At the r2SCAN+rVV10 on rev-vdW-DF2 geometries level, an ordered monolayer of the sulfonic acid C4H10O3S (R-SO3H → RSO3* + H*, R = butyl, H* on a surface anion) on unmodified RuO₂ (110) surface (remark: not checked against measurements; r2SCAN+rVV10's magnetism here may be an artefact; a small difference, which magnifies errors; at one density or more, without spin, though the layer may be magnetic) shows a reaction energy per added molecule (on going from 2.55 to 3.40 per nm², negative if favourable) of -1.3 eV.
At the r2SCAN+rVV10 on rev-vdW-DF2 geometries level, an ordered monolayer of the thiol C8H18S (R-SH → RS* + H*, R = octyl, H* on a surface anion) on clean rutile GeO₂(110) (remark: not checked against measurements; sensitive to the slab's thickness; a small difference, which magnifies errors; at one density or more, not every molecule is bonded to the surface; at one density or more, protons moved, so the layer isn't quite the equation's product) shows a reaction energy per added molecule (on going from 3.74 to 4.20 per nm², negative if favourable) of -0.3 eV.